formula, symmetry, system, functional, "κph ∥ c (300 K, BTE, r2SCAN) [W/m-K]"
Cd4ZnSe5, I-4, temperature: 300, r²SCAN, 4.63